Simulation summary

crystal; space group; case; theory; remark; Fermi-contact hyperfine coupling a for silicon-29 [MHz]; ²⁹Si dipolar hyperfine coupling T (A∥ = a_iso + 2T) [MHz]
diamond cubic Si; Fd-3m; Mg on Si's site, charge +1, spin 3/2, about Td symmetry, nucleus: Si with 3 Si at 2.33 Å and 1 Mg at 2.59 Å, 2.59 Å from the atom with the most spin, mean of 4 alike; PBEsol on HSE06 geometries; "a mean over unlike nuclei or directions; the isotropic part lacks core polarization"; -15.2; -9.05
α-quartz SiO2; P3221; B on Si's site next to Ga on Si's site, charge -1, spin 1/2, about C1 symmetry, nucleus: Si with 4 O at 1.60 to 1.62 Å, 3.56 Å from the atom with the most spin; PBEsol on HSE06 geometries; the isotropic part lacks core polarization; 5.73; -0.56
4H-carborundum; -; P_Si-C_i, 4H polytype, charge +1, spin 1, on the hexagonal site of Si, about Cs symmetry, nucleus: Si with 4 C at 1.82 to 1.90 Å, 2.56 Å from the atom with the most spin; DD-PBE0 on HSE06 geometries; the isotropic part lacks core polarization; -27.5; -2.81
beta-trisilicon tetranitride; -; As_Si, charge -2, spin 1/2, about C1 symmetry, nucleus: Si with 4 N at 1.70 to 1.76 Å, 2.91 Å from the atom with the most spin; PBEsol on HSE06 geometries; "this charge is never the stable one; the isotropic part lacks core polarization"; -21.3; -1.29